First-principles data

Compound	Space group	System	Method	Remark	Result
bixbyite In2O3	Ia-3	Ga on In's site next to Mo on In's site, charge +1, spin 1, on the In site with 6 O at a mean 2.18 Å and the In site with 6 O at a mean 2.19 Å, about C1 symmetry, nucleus: Mo with 6 O at 2.00 to 2.17 Å, part of the defect and with the most spin	r²SCAN on HSE06 geometries	not checked against measurements	quadrupole coupling eQVzz/h of ⁹⁵Mo 6.97 MHz
rutile (TiO2)	-	Mo substitutional on Ti (MoTi), charge -1, spin 3/2, about D2h symmetry, nucleus: Mo with 6 O at 2.05 to 2.06 Å, part of the defect and with the most spin	HSE06 hybrid DFT	not checked against measurements	quadrupole coupling eQVzz/h of ⁹⁵Mo -1.97 MHz; field-gradient asymmetry η 0.40